| Formula | Theory | Remark | Result |
|---|---|---|---|
| zinc selenide (111)A on strontium nitride bromide (0001), fit 2 | r2SCAN+rVV10 with HSE06 band edges | - | valence offset (film less substrate) -1.56 eV; conduction offset (film less substrate) -2.10 eV |
| Im-3m Nb(100) on P-6m2 NbN(10-10) | r2SCAN+rVV10 | - | work of separation 3.99 J/m²; shortest distance across 2.06 Å; contact potential -1.84 eV |
| CZTS(100) on cesium lead chloride (100) | r2SCAN+rVV10 with HSE06 band edges | - | valence offset (film less substrate) 0.574 eV; conduction offset (film less substrate) 0.352 eV |
| hafnium tritelluride (001)/aluminum arsenide (100), fit 2 | r2SCAN+rVV10 | this method failed a lab check: work of separation | work of separation 0.505 J/m² |
| LaSi2 on InP(110) | r2SCAN with HSE06 band edges | this method failed a lab check: a barrier's change between two contacts on one III–V crystal; this method failed a lab check: a barrier's change between two nitrides or other such compounds on Si or Ge | electron barrier 0.244 eV; hole barrier 1.09 eV |
| cesium fluoride (100)/CaAgAs(10-10) | r2SCAN+rVV10 | - | work of separation 0.733 J/m²; shortest distance across 2.14 Å; interface dipole -2.13 eV |
| indium(001)/BaNb4O6(001) | r2SCAN+rVV10 | - | work of separation 0.826 J/m²; shortest distance across 2.74 Å; contact potential 0.930 eV |
| potassium nickel trifluoride (110) on indium phosphide (110), fit 2 | r2SCAN+rVV10 with HSE06 band edges | - | valence offset (film less substrate) -3.88 eV; conduction offset (film less substrate) 0.979 eV |
| aluminum antimonide (110)/zirconium silicate (100) | r2SCAN+rVV10 | - | work of separation 1.08 J/m²; shortest distance across 1.83 Å; interface dipole 0.667 eV |
| VRh3(100)/tetragonal yttrium disilicide (001) | r2SCAN+rVV10 | - | work of separation 5.79 J/m²; shortest distance across 2.33 Å; contact potential 0.257 eV |
| hexagonal niobium nitride (10-10)/trinickel silicide (110), fit 2 | r2SCAN+rVV10 | - | work of separation 3.36 J/m²; shortest distance across 1.89 Å; contact potential 1.16 eV |
| I41/amd YSi2(001) on Cmcm TiSi2(010) | r2SCAN+rVV10 | - | work of separation 2.52 J/m²; shortest distance across 2.43 Å; contact potential 0.782 eV |